At the r²SCAN+rVV10 level, Zn3TeI4 (I-4m2) shows a shear modulus of 11 GPa and a Young's modulus of 27 GPa. At the r²SCAN level, cubic Zr2W3Re (P4_332) shows a shear modulus of 94 GPa and a Young's modulus of 250 GPa. According to r²SCAN+U, triclinic Cu3Ge2Nb2O12 (P-1) has a shear modulus of 52 GPa and a Young's modulus of 131 GPa. According to PBEsol, tetragonal PtGe3O8 (P-42_1m) has a shear modulus of 114 GPa and a Young's modulus of 296 GPa. At the PBEsol level, orthorhombic Ca2NiSi3 (Fddd) shows a shear modulus of 49 GPa and a Young's modulus of 121 GPa. At the r²SCAN level, hexagonal Ag3MgAlSiO6 (P-6c2) shows a shear modulus of 62 GPa and a Young's modulus of 164 GPa. At the r²SCAN+U level, triclinic LaNiF6 (P-1) shows a shear modulus of 37 GPa and a Young's modulus of 97 GPa. According to r²SCAN+rVV10, monoclinic FeSb8(BF4)7F36 (Pm) has a shear modulus of 10 GPa and a Young's modulus of 25 GPa.